{"formula": "rhombohedral ZnCdTi3O8", "sg": "R3m, rhombohedral", "xc": "DFT-HSE06", "remark": "doubtful: it includes the strain energy of another functional's geometry", "energy of mixing from Zn2Ti3O8 and Cd2Ti3O8 in the R-3m structure [meV/atom]": 15.87}